Simulation summary

Within LDA, Pd2AgAu (P2/m) (remark: without LO-TO splitting) is found to have a highest zone-center phonon frequency of 222 cm⁻¹.

TiSiO4 (I-4m2) was studied in PBEsol+U (remark: without LO-TO splitting), where its highest zone-center phonon frequency equals 805 cm⁻¹.